| crystal | symmetry | theory | elastic constant C11 [GPa] | elastic constant C12 [GPa] | elastic constant C13 [GPa] | elastic constant C22 [GPa] | elastic constant C23 [GPa] | elastic constant C33 [GPa] |
|---|---|---|---|---|---|---|---|---|
| orthorhombic Hf3CBi2 | Immm, #71 | r2SCAN+rVV10 | 204 | 61.0 | 14.5 | 233 | 23.0 | 49.5 |